Calculated properties

ScS in #194, (101̄0) facet, outermost layer S (out of Sc₂S), subsurface 2 Sc (out of Sc₂S) and 2 S / DFT (r2SCAN) / change in distance of the outermost S atoms from the slab midplane on relaxation: -0.18 Å
C₄H₆Ag₂F₆O₇S₂ in #2 / hybrid DFT (HSE06) / theoretical bandgap in the monolayer limit: 4.80 eV
La₅Bi₃ in #193, (0001) facet, outermost layer half a layer of La, subsurface La₃Bi₃ / r²SCAN+rVV10 / E_vac − E_F: 2.5 eV
pyrite-type SnO₂ in #205, (111) facet, outermost layer 3 O, subsurface Sn₄O₂, from the bulk band edges / DFT (r2SCAN) / VBM depth below vacuum: 8.4 eV; vs measured: SnO2 (P42/mnm): ionisation energy = 7.9 eV
ordered NiGe₀.₇₅Si₀.₂₅ in #11, (100) facet, outermost layer half a layer of Ni, subsurface Ni / DFT (r2SCAN) / E_vac − E_F: 4.8 eV
Chevrel-phase SrMo₆S₈, (112̄0) facet, outermost layer S, subsurface S / DFT (r2SCAN) / mean in-plane tensile surface stress: 0.5 N/m
Y₂Hf₂O₅Se₂ in #139, yttrium-site vacancy / r²SCAN with HSE06 band edges / number of singly occupied orbitals in the -2 charge state: 1 / number of singly occupied orbitals in the -3 charge state: 0.00
LaRhGe2 in Cmcm, (010) surface, ending in Ge over La / DFT (r2SCAN) / surface energy σ: 1.3 J/m²